DFT results

[r²SCAN] brookite TiO2 (space group Pbca), (010) surface, 9.2 Å film: surface energy per unit area = 1.15 J/m^2; vs expt.: TiO2 (brookite, Pbca): mean surface energy 1 J/m² (calorimetry)
[GGA-PBEsol] HfZr2 (001) surface (space group No. 63), 7.6 Å slab: surface energy per unit area = 1.81 J/m^2
[PET-OMAD-S (machine-learned potential)] Hf3RuCu2 (101) surface (space group No. 123), 9.1 Å slab: surface energy per unit area = 2.04 J/m^2
[r²SCAN+SOC] La2HfZrPt2 (001) surface (space group No. 72), 4.7 Å slab (remark: doubtful: it includes the strain energy of another functional's geometry): surface energy per unit area = 1.20 J/m^2
[HSE] VW3N4 (100) surface (space group No. 44), 5.7 Å slab (remark: doubtful: it includes the strain energy of another functional's geometry): surface energy per unit area = 2.24 J/m^2
[AM05] MgRuO4 (001) surface (space group No. 13), 10.1 Å slab: surface energy per unit area = 1.18 J/m^2
[SevenNet-0 (machine-learned potential)] HgZnSeTe (11-20) surface (space group No. 156), 4.3 Å slab: surface energy per unit area = 0.07 J/m^2
[GGA-PBEsol] Ta3Al2C (space group P4132), (001) surface, 7.0 Å film: surface energy per unit area = 3.07 J/m^2
[r²SCAN] Rb2NaIrBr6 (10-10) surface (space group No. 164), 19.1 Å slab: surface energy per unit area = 0.11 J/m^2
[r²SCAN] Ti4InBiN2 (11-20) surface (space group No. 187), 8.0 Å slab: surface energy per unit area = 1.35 J/m^2
[GGA-PBEsol] ScAgSn (10-10) surface (space group No. 186), 15.8 Å slab: surface energy per unit area = 1.45 J/m^2
[DFT-LDA] Ti10Sn7 (10-11) surface (space group No. 162), 8.7 Å slab (remark: doubtful: it includes the strain energy of another functional's geometry): surface energy per unit area = 1.64 J/m^2